Computed values

[PBEsol on r2SCAN geometries] IrSi (iridium monosilicide) (space group Pnma, #62), Ag diffusion via vacancies, Ir-substitutional, in a pair with V_Ir, axes chosen so that c > a > b (remark: the same calculation in r2SCAN missed its lab check; an upper bound): activation energy of diffusion at a fixed vacancy concentration = 3.10 eV
[r²SCAN] amorphous indium zinc oxide with an atomic In:Zn ratio of 1:5, O atom (bonded to 1 In and 3 Zn; 3.04 Å from the defect) at an O vacancy (charge +2; the missing O was bonded to 2 In and 2 Zn; nearest metals In at 2.4 Å, In at 2.5 Å, Zn at 2.6 Å, Zn at 2.6 Å and Zn at 3.4 Å) (remark: not checked against measurements; a learned potential made the glass; without the cell's charged background, about 0.2 eV higher per unit of positive charge; with the core hole its sign may differ): initial-state O 1s binding energy relative to the average for oxygen in the defect-free film = 0.08 eV, initial-state O 1s core-level binding energy shift relative to the same atom in the defect-free structure = 0.30 eV
[HSE06 on r2SCAN geometries] amorphous oxide with a metal composition of In:Ga:Zn = 2:1:3, Zn atom (neighbours O at 1.89, 1.91 and 1.99 Å; H at 1.81 Å; nearest metal Ga at 2.96 Å; 1.8 Å from the defect) at an O vacancy holding one H (charge +1; as H on metal; the missing O was bonded to 2 In and 2 Zn; nearest metals Zn at 2.0 Å, In at 2.1 Å, In at 2.4 Å, Zn at 2.5 Å and Zn at 3.5 Å) (remark: such values missed their lab check; a learned potential made the glass): zinc-67 quadrupolar coupling C_Q = 29.8 MHz, η (EFG) = 0.87
[TASK on r2SCAN geometries] As-substituted ZnTe (F-43m, 3.12% As occupancy on the Te site, 5.6×10²⁰ cm⁻³), neutral dopant repeated periodically, cell clamped at the dopant-free r2SCAN+rVV10 lattice, SO coupling ignored (remark: not checked against measurements): Fermi level position below the valence band maximum = 0.156 eV, εc − εF = 2.726 eV
[RPBE] Pt (platinum) (space group Fm3̄m, #225), under [100] uniaxial tensile stress (remark: sensitive to the electronic smearing; past the first instability in r2SCAN): tensile stress (true) at 37.5% extension = 24.3 GPa
[RPBE//r2SCAN+rVV10] α-cristobalite SiO₂(101) surface with 4.9 single silanol groups/nm², reaction O-H* + Ti(OMe)4 → O-Ti(OMe)3* + MeOH (first ligand exchange), cell area 1.63 nm² (remark: not checked against measurements): reactant adsorption energy (negative if bound) = 0.56 eV, reaction energy from separated reactants to separated products = 0.14 eV, reaction energy from separated reactants to separated products at the most favorable site found = -0.02 eV, ΔE_rxn from separated reactants to products still adsorbed on the surface = 0.11 eV, volatile by-product desorption energy = 0.03 eV
[r²SCAN] amorphous indium zinc oxide with an atomic In:Zn ratio of 5:1, O atom (bonded to 3 In; 3.52 Å from the defect) at an O vacancy holding one H (charge +1; as H on metal; the missing O was bonded to 3 In; nearest metals In at 2.0 Å, In at 2.0 Å, In at 2.2 Å, Zn at 3.3 Å and In at 3.6 Å) (remark: such values missed their lab check; a learned potential made the glass): C_Q(¹⁷O) = 3.40 MHz, η (EFG) = 0.55
[RPBE + transition-state theory with a kT/h prefactor] Si₂Ge-back-bonded Ge dangling bond near the interface of SiO₂ with strain-free Si₀.₇₅Ge₀.₂₅(001), 0.9 Å into the Si0.75Ge0.25 from interface 1, total charge 0, reaction: Ge• + HF → Ge-F + H (remark: one path at one site in one model; the released atom ends up bonded, not free; not checked against measurements): log10 of the forward rate constant (s⁻¹) from the ZPE-corrected barrier at 125 °C = -0.2, log10 of the forward rate constant (s⁻¹) from the ZPE-corrected barrier at 400 °C = 5.4
[TASK] nitrogen-vacancy–fluorine complex near the interface of Si₃N₄-capped polar GaN, GaN(0001)/a-Si₃N₄, Ga face, interface 1, distance 1.5 Å into a-Si₃N₄ (remark: one site in one model; one charge is only metastable; the glass itself may hold the carrier; the defect moves or rebonds away from this site; the same calculation in HSE06 missed its lab check): Fermi level position above the GaN VBM where the stable charge state changes between +1 and 0 = 0.53 eV
[optB88-vdW//rev-vdW-DF2] NH₃ on Rh(211) with 1.7 hfac nm⁻² preadsorbed, 1.78 nm² cell, hfac: hexafluoroacetylacetonate (remark: the same calculation in rev-vdW-DF2 missed its lab check on clean surfaces; the layer has a lower arrangement that the search missed; the search may have missed a lower arrangement of the layer): adsorption energy E_ads (negative = bound) = -1.69 eV
[rev-vdW-DF2] bare Al(111), ordered monolayer of the thiol C6H5F9S (R-SH → RS* + ½ H2, R = 1H,1H,2H,2H-perfluorohexyl), 2.9 molecules per nm², 1 per cell: tail gauche bond count = 0 per cell, average number of bonds to the surface = 2 per molecule, average S–Al bond length (molecule–surface) = 2.46 Å
[r2SCAN+rVV10 on rescaled rev-vdW-DF2 geometries] a layer of atomic N on the Si-terminated C49-TiSi2(021) surface, axes a < c < b, 9.8 N atoms/nm² (remark: the same calculation in rev-vdW-DF2 missed its lab check on pure metals; the real surface would probably be partly covered by its own adatoms; the layer reconstructs the surface, and other reconstructions may be lower; metastable, as a structure with one of the layer's atoms under the surface lies lower): average binding energy per N with μ_N = E(NH₃, g) − (3/2) E(H₂, g), negative if exothermic = -0.08 eV
[PBEsol on r2SCAN geometries] Ta₂C (ditantalum carbide) (space group P3̄m1, #164), Os diffusion via vacancies, Ta-site substitutional–vacancy pair, vacancy also on the Ta site (remark: not checked against measurements): vacancy–solute binding energy, positive for attraction = 0.34 eV
[DD-PBE0 on HSE06 geometries] polar orthorhombic hafnium(IV) oxide (space group Pca2₁, #29), Al(Hf)–F(O), charge +1, spin 1/2, on the O site with 3 Hf at a mean 2.10 Å, about C1 symmetry, nucleus: Hf with 7 O at 2.01 to 2.55 Å, 2.55 Å from the atom with the most spin (remark: a lower, rearranged state exists; the electron may be partly the host's own; the isotropic part lacks core polarization): ¹⁷⁷Hf isotropic hyperfine parameter a_iso = -5.25 MHz, ¹⁷⁷Hf dipolar HFC A_dip (A∥ = A_iso + 2A_dip) = 0.86 MHz
[HISS] interstitial H near the interface of amorphous Y2O3 on amorphous SiO2, 3.7 Å into the amorphous Y2O3 from interface 1, bonded to 1 O at charge +1, bonded to 3 Y at charge -1 (remark: one site in one model; includes a wider rearrangement of the stack; its depth differs with its charge; the same calculation in HSE06 missed its lab check): (+1/-1) charge transition level above the VBM of amorphous Y₂O₃ = 3.52 eV
[rev-vdW-DF2//r2SCAN+rVV10] (110)-oriented ZnF₂ surface, reaction Zn(THF)* + 2 F* → Zn vacancy + ZnF2(THF)(g) at a top Zn atom (originally bonded to 5 F), 1.65 nm² supercell (remark: not checked against measurements): energy change on desorption of the etch product = 3.66 eV
[r2SCAN on r2SCAN+rVV10 geometries] HfAl₂O₅ glass, one N2 molecule (remark: not checked against measurements; a learned potential made the glass; for the intact gas, which may also react with the glass; in some cells counted from a lower form of the glass): median lowest-site insertion energy E_ins (5 cells, free-gas reference, negative = bound) = 1.20 eV
[r²SCAN] In interstitial in a-La₂O₃, in the +1 charge state, mean over the most stable site of each cell (remark: this method missed its lab check; a learned potential made the glass): distance between In and the closest atom = 2.18 Å
[HISS] interstitial-type H defect near the boundary of non-crystalline HfO₂ on non-crystalline SiO₂, 1.8 Å deep in the amorphous HfO₂ measured from interface #1, number of bonds: 1 to O for charge +1 e, 2 to Hf for charge -1 e (remark: one site in one model; shallow levels aren't counted; its depth differs with its charge): most stable defect charge state with the Fermi energy at the amorphous HfO₂ valence-band edge = 1 e, equilibrium charge state at EF = EC in a-HfO₂ = -1 e
[r²SCAN] substitutional F on the O site in amorphous In-Ga-O (In:Ga = 1:1), O site, pre-substitution d(O–Ga) = 1.82 Å, d(O–In) = 2.03 Å, d(O–Ga) = 2.11 Å (remark: a learned potential made the glass; not checked against measurements; one site in one model): Fermi level, counted upwards from the conduction band minimum, at which the ion takes two electrons and parts into a neutral O vacancy and a distant ion (charge +1) = 0.54 eV
[transition-state theory on RPBE//r2SCAN+rVV10] otherwise adsorbate-free InP(110) surface, reaction Al(CH3)2* → AlCH3* + CH3* (decomposition of an adsorbed fragment; the group's CH3 moves to a surface In atom that is bonded to its site, and its Al atom bonds to a surface P atom that is two bonds from its site) at two bonded surface atoms (In-CH3 and P-Al(CH3)2), 1.47 nm² supercell (remark: r2SCAN+rVV10 missed its lab check on barriers; the surface rearranged as it relaxed): log10[k(400 °C)/s⁻¹], starting from the first state of the path = 7.6, log10[k(550 °C)/s⁻¹], starting from the first state of the path = 8.6, log10[k(700 °C)/s⁻¹], starting from the first state of the path = 9.2
[ωB97X-D3(BJ)] gas-phase ligand exchange Nb(N(CH3)2)5 + AlH(CH3)2 → NbH(N(CH3)2)4 + Al(N(CH3)2)(CH3)2: ΔS_rxn at 298 K and 1 bar = 29.0 J/(mol K), change in zero-point energy on reaction = 3.8 kJ/mol
[RPBE//r2SCAN+rVV10] bare (112̄0) face of AlN, reaction AsH3(g) → AsH2* + H* (dissociative adsorption; AsH2 goes to the Al atom and H to the N atom) at two bonded surface atoms (bare Al and bare N), cell area 1.07 nm² (remark: not checked against measurements): reactant adsorption energy (negative if bound) = -0.29 eV, energy of reaction from isolated reactants to product = -0.85 eV
[HISS] HfZrO4 (space group Pc), interstitial N, net spin 1 μB at charge +2 and 0 μB at charge +1, in a metastable form at charge +1 (remark: the host also self-traps holes; such values missed their lab check): vertical emission energy for radiative hole capture at charge state +1 = 0.47 eV, E_opt (vertical), hole photoionization to the valence band from charge +2 = 4.06 eV